DFT results

We ran r2SCAN on K2UO4 (Pbam) and found that its magnetic moment is 0.00 μB per atom.
We ran r2SCAN on YCd3 (Pm-3m) and found that its magnetic moment is 0.00 μB per atom.
We ran r2SCAN+rVV10 on CsPdH4 (P4/mmm) and found that its magnetic moment is 0.00 μB per atom.
We ran r2SCAN on Ti4C3N (I4/mmm) and found that its magnetic moment is 0.00 μB per atom.
We ran r2SCAN+rVV10 on PdAsP (Cc) and found that its magnetic moment is 0.00 μB per atom.
We ran r2SCAN+rVV10 on Na4SnSb3 (Amm2) and found that its magnetic moment is 0.00 μB per atom.
When Li4Cu2S3 (Fmmm) is calculated with r2SCAN+D4, the magnetic moment is 0.00 μB per atom.
We ran LDA on HfNiBe (P-6m2) and found that its magnetic moment is 0.00 μB per atom.
When Cd(HCO2)2 (Imm2) is calculated with r2SCAN, the magnetic moment is 0.00 μB per atom.
We ran r2SCAN on CsClO2 (Cmcm) and found that its magnetic moment is 0.00 μB per atom.
When SrIrPH (P-6m2) is calculated with r2SCAN+rVV10 (remark: the magnetic order is undecided), the magnetic moment is 0.00 μB per atom.
We ran r2SCAN on Li2MgIrSi (R3m) and found that its magnetic moment is 0.00 μB per atom.
When Li4Ni3Zn3 (P4/mmm) is calculated with r2SCAN (remark: the magnetic order is undecided), the magnetic moment is 0.03 μB per atom.
When GeTe3I2 (P-3m1) is calculated with optB86b-vdW, the magnetic moment is 0.00 μB per atom.
We ran r2SCAN on YPt5 (P6/mmm) and found that its magnetic moment is 0.00 μB per atom.
When ZrS (P63/mmc) is calculated with r2SCAN, the magnetic moment is 0.00 μB per atom.